Computed values

Calculations on TiIrSi2 (P21/m) with DFT-LDA yield a density of electronic states g(E) within roughly 0.2 eV on either side of the Fermi level of 0.547 states/eV per atom. With r2SCAN meta-GGA, we obtain for CsRbAl2As2O7 (Imm2) (remark: doubtful) a harmonic mean of the directional hole effective masses of 3.080 mₑ. With DFT (PBE), we obtain for a Ba2PdO3(010) slab (Immm) (4.1 Å film) a mean nearest-neighbor separation of 2.202 Å, a film thickness measured between the outermost atomic centers of 2.926 Å and a shortest interatomic distance of 1.990 Å. With r2SCAN+D3(BJ)-ATM, we obtain for a neutral missing Sb atom (V_Sb) (site 1 of 2) in ordered GaAs0.5Sb0.5 (R3m) (32-atom cell, from the pure elements) (remark: doubtful: it includes the strain energy of another functional's geometry) a formation enthalpy of 2.89 eV. With DFT (PBEsol), we obtain for the (110) surface of CoNiB (Fmmm) (7.1 Å film) a density of electronic states g(E) within roughly 0.2 eV on either side of the Fermi level of 0.994 states/eV per atom, a spin polarization near the Fermi level of -42.05 % and a maximum atom-resolved spin moment of 1.185 Bohr magnetons. With DFT (PBEsol), we obtain for substitutional C on the N site (C_N) (next to 2 Ge) in NaLiGe2Si2N6 (Cm) (8.33% C) a net μ_spin per cell of 1 Bohr magnetons and a maximum atom-resolved spin moment of 0.233 Bohr magnetons. Calculations on ordered Ge0.75Sn0.25 (Cm) with DFT (PBEsol) yield a volume of 25.7 Å^3/atom. Calculations on a BeZnO2(11-20) slab (P3m1) (5.9 Å film) with HSE06 hybrid DFT yield a conduction band minimum below the vacuum level of 3.07 eV. Calculations on a neutral missing Te atom (V_Te) (next to 3 Sb and 3 Sn) in a sheet of SnBiSbTe4 (28-atom cell) with LAK yield an ionisation energy of 4.21 eV. Calculations on a neutral Te vacancy (next to 1 Mo and 2 W) in WMo3Se3S3Te2 (Pm) (24-atom cell) with HSE06@PBE yield a theoretical largest spacing between adjacent energy levels near the Fermi level of 0.921 eV and a theoretical energy gap between occupied and unoccupied states of 0.921 eV. Calculations on the (001) surface of perovskite MgGeO3 (Pnma) (5.0 Å film) with DFT (PBEsol) yield a conduction band minimum below the vacuum level of 3.91 eV. With DFT (PBEsol), we obtain for Na2LiN3C3O3 (Cm) (remark: doubtful: it includes the strain energy of another functional's geometry) an E_mix (ref. NaNCO and LiNCO, both R3m) of 5.295 meV per atom. With DFT (PBEsol), we obtain for WRuO4 (Cmmm) a formation enthalpy of -1.59 eV per atom. Calculations on Bi3Sb (Cm) with DFT (PBE) (remark: doubtful) yield a density of electronic states g(E) within roughly 0.2 eV on either side of the Fermi level of 0.090 states/eV per atom. Calculations on an AuCuSn2(010) slab (Imm2) (15.7 Å film) with DFT-LDA (remark: doubtful: it includes the strain energy of another functional's geometry) yield a surface energy γ of 1.33 J m-2. With SevenNet-l3i5 (machine-learned potential), we obtain for WGeSi (I4mm) a Hill shear modulus of 94.16 GPa, an isotropic Young's modulus in the Voigt–Reuss–Hill (VRH) scheme of 246.6 GPa, a C11 of 300.7 GPa, a C12 of 234.9 GPa, a C13 of 94.43 GPa and a C33 of 494.7 GPa. With DFT (PBE), we obtain for a neutral Na vacancy (14-fold site) in NaPt3B (P6/mmm) (30-atom cell) a density of electronic states g(E) within roughly 0.4 eV on either side of the Fermi level of 0.309 states/eV per atom. Calculations on cubic antiperovskite Ca3GeO (Pm-3m) with SevenNet-0 (machine-learned potential) yield a bulk modulus K of 58 GPa. With HSE06@PBE, we obtain for ordered CdS0.5Se0.5 (P3m1) a theoretical band gap Eg of 1.62 eV. Calculations on GaScO3 (P3m1) with PBE+D3(BJ) yield a unit-cell parameter a of 3.199 Å, a lattice parameter c of 6.691 Å, a density of 4.556 g/cm^3, a mean nearest-neighbor separation of 1.926 Å and a mean layer spacing of 6.691 Å. With DFT-LDA, we obtain for a ZrCuSiAs(100) slab (P4/nmm) (7.3 Å film) a density of electronic states g(E) within roughly 0.2 eV on either side of the Fermi level of 0.496 states/eV per atom. With HSE06@PBE, we obtain for a 2D form of ordered InSe0.5S0.5 (P3m1) (3 layers) a theoretical band gap Eg of 1.55 eV. With HSE06 hybrid DFT, we obtain for Na2Li4MnCl8 (I4/mmm) a theoretical band gap Eg of 5.56 eV. With GLLB-SC, we obtain for Zn4SSeTe2 (P3m1) a theoretical largest spacing between adjacent energy levels near the Fermi level of 0.933 eV and a theoretical energy gap between occupied and unoccupied states of 0.933 eV.